DFT results

the conversion of Ru(acac)2(CO)2* to co-adsorbed Ru(acac)(CO)2* and acac* on Ru(10-15) covered beforehand with 5.9 Al per nm² (1.69 nm² cell, acac: acetylacetonate) was studied in RPBE//rev-vdW-DF2 (remark: the barrier may be too high, as the path starts above the reactants' lowest state; the clean surface was searched harder than the layer; an earlier saddle may be higher; the clean surface's value is doubtful; it binds differently on the clean surface), where its ΔΔE_TS (covered − clean, each vs. gas phase) equals -1.09 eV.